Computed values

| formula | system | functional | remark | energy of the molecule beside the bond before it reacts (relative to the free gas and the empty glass) [eV] |
|---|---|---|---|---|
| Si27C18O45H54 model of organosilicate glass (SiCOH) with a methyl-to-silicon ratio of 2:3 | reaction Si-O + HF → Si-F + H-O of one molecule with one Si-O bond, site selected as typical, Si–O distance 1.61 Å, first shell of 4 O for the attacked Si and 2 Si for the leaving O, Si–O–Si = 145° | r2SCAN+rVV10 | not checked against measurements; the glass is a bond-switching model | -0.48 |
| hydrogenated amorphous silicon carbonitride (a-SiCN:H, 21 at.% H, Si46N32C26H28 cell) | reaction Si-H + HF → Si-F + H2 of one molecule with one Si-H bond, cleavage of one 1.47 Å bond chosen for a low-lying transition state, between an attacked Si bonded to 1 H, 2 N and 1 C and a leaving H bonded to 1 Si | r2SCAN on r2SCAN+rVV10 geometries | not checked against measurements; the glass is a bond-switching model; this glass's gap and easiest reactions may be those of defects | -0.01 |
| hydrogenated amorphous silicon carbonitride (a-SiCN:H, 39 at.% H, Si36N22C28H54 cell) | reaction Si-N + HBr → Si-Br + H-N of one molecule with one Si-N bond, at one 1.76 Å bond chosen for a low-energy saddle point, where the attacked Si has 1 H, 1 N and 2 C neighbours and the leaving N has 3 Si, its other bonds lying at 112° and 128° to this one | r2SCAN on r2SCAN+rVV10 geometries | not checked against measurements; the glass is a bond-switching model; the molecule is no longer intact at the start | -0.25 |
| amorphous SiBCN with 8% H (modelled as Si28B24N54C8H10) | reaction B-C + H2 → B-H + H-C of one molecule with one B-C bond, at one 1.64 Å bond picked for a low transition state, with the attacked B bonded to 1 N and 2 C, and the leaving C to 2 B and 2 Si at angles of 91°, 117° and 121° to the bond | PBE0-D3(BJ) on r2SCAN+rVV10 geometries | not checked against measurements; the glass is a bond-switching model; this glass's gap and easiest reactions may be those of defects | -0.18 |
| amorphous hydrogenated silicon carbide (a-SiC:H) containing 42 at.% hydrogen (Si40C44H60 model) | reaction Si-Si + HCl → Si-Cl + H-Si of one molecule with one Si-Si bond, one typical site, d(Si–Si) = 2.39 Å, attacked Si coordination 1 H + 2 C + 1 Si, leaving Si coordination 2 C + 2 Si, angles to the bond at the leaving atom 95°, 115°, 130° | r2SCAN on r2SCAN+rVV10 geometries | not checked against measurements; the glass is a bond-switching model | 0.69 |
| SiN:H (Si-rich, amorphous, H content 13 at.%, model Si52N56H16) | reaction Si-N + HF → Si-F + H-N of one molecule with one Si-N bond, at one 1.79 Å bond picked for a low product, with the attacked Si bonded to 3 N and 1 Si, and the leaving N to 3 Si at angles of 111° and 128° to the bond | r2SCAN+rVV10 | not checked against measurements; the glass is a bond-switching model | -0.31 |
| low-density amorphous SiO2 | reaction Si-O + HF → Si-F + H-O of one molecule with one Si-O bond, single site chosen for a low-energy product: bond length 1.63 Å, Si under attack with 4 O neighbors, departing O with 2 Si neighbors and a bond angle of 160° | r2SCAN+rVV10 | not checked against measurements; the glass is a bond-switching model | -0.45 |
| low-k organosilicate glass (SiCOH) with a 1:3 CH3:Si ratio (Si30C10O55H30 supercell) | reaction Si-CH3 + HCl → Si-Cl + CH4 of one molecule with one Si-CH3 bond, single site chosen for a low-energy transition state: bond length 1.84 Å, Si under attack with 3 O and 1 C neighbors, departing C with 3 H and 1 Si neighbors and angles to the bond of 111°, 111° and 111° | r2SCAN+rVV10 | not checked against measurements; the glass is a bond-switching model | -0.46 |
| amorphous Al3O3N | reaction Al-N + H2O → Al-OH + H-N of one molecule with one Al-N bond, at one 1.87 Å bond picked for a low transition state, with the attacked Al bonded to 2 O and 2 N, and the leaving N to 4 Al at angles of 82°, 110° and 156° to the bond | r2SCAN on r2SCAN+rVV10 geometries | not checked against measurements; a learned potential made the glass; other bonds change too; the search is unsure in glasses with a metal | 0.08 |
| amorphous H12Si108 (a-Si:H, 10 at.% H) | reaction Si-Si + H2 → Si-H + H-Si of one molecule with one Si-Si bond, at one representative 2.36 Å bond, attacked Si coordinated to 4 Si, leaving Si coordinated to 4 Si at 88°, 102° and 111° to that bond | PBE0-D3(BJ) on r2SCAN+rVV10 geometries | not checked against measurements; a learned potential made the glass; some cells of the glass have a lower form | 0.28 |
| fluorinated silicate glass (SiOF) containing 7 at.% F (Si36F8O68 cell) | reaction Si-F + H2 → Si-H + HF of one molecule with one Si-F bond, single 1.58 Å bond chosen as typical, d(Si–F) = 1.58 Å and d(Si–O) = 1.61, 1.61, 1.61 Å at the attacked Si, leaving F coordinated to 1 Si | r2SCAN on r2SCAN+rVV10 geometries | not checked against measurements; the glass is a bond-switching model | -0.04 |
| Zr2Al2O7 (amorphous) | reaction Al-O + NH3 → Al-NH2 + H-O of one molecule with one Al-O bond, for one 1.85 Å Al–O bond chosen for a low-energy transition state, attacked Al bonded to 5 O, leaving O bonded to 1 Al and 3 Zr at 91°, 101° and 110° to that bond | r2SCAN on r2SCAN+rVV10 geometries | not checked against measurements; a learned potential made the glass; the search is unsure in glasses with a metal | 0.01 |